Computed values

Si(110) with an overlayer of SiO₂, Si atom (bonded to 1 O at 1.66 Å and 3 Si at 2.32 to 2.35 Å; 4.3 Å from the defect's centre; 1.1 Å into the Si from the interface) at interstitial H (charge -1; 2.6 Å into the Si from the interface) in a stack; HSE06 ΔSCF (remark: atoms' shifts narrowly missed their lab check; one small model of the interface; the frozen core made Si's shifts 12% too large in test molecules); BE(Si 2p) − mean BE(Si 2p inside defect-free Si): 0.20 eV
SiO₂ on (11̄00) 4H-SiC, Si atom (bonded to 4 O at 1.59 to 1.65 Å; 3.3 Å from the defect's centre; 2.0 Å into the amorphous SiO2 from the interface) at a Si dangling bond (backed by three C) (charge 0; spin moment 1 μB; 0.4 Å into the 4H-SiC from the interface) in a stack; r²SCAN ΔSCF on HSE06 geometries (remark: atoms' shifts narrowly missed their lab check; one small model of the interface; the mean of any spin-split line; the frozen core made Si's shifts 12% too large in test molecules); Si 2p BE shift vs. the same atom without the defect: -0.02 eV